DFT results

compound; case; functional; remark; vertical rise of the escaping fragment at 162.01 fs [Å]; vertical rise of the escaping fragment at 229.96 fs [Å]; vertical rise of the escaping fragment at 333.13 fs [Å]
initially bare monoclinic HfO2(-111), then modified (added HF: 0.8 per nm²); recoil ejection of HfF from the surface, kick along the outward normal to the group HfF as a whole with ligands that it shared with its neighbours, which has 6 Hf-O and 1 F-Hf bonds to the surface and whose Hf lies 1.71 Å below the highest atom, 1.31 nm² cell at 0 K, one trajectory after a recoil of 16.88 eV, the departing fragment being the kicked atoms with any ligands that hung on them, less any that have broken away; r2SCAN molecular dynamics; may be off, as the trajectory didn't conserve energy well; 3.50; 4.00; 4.50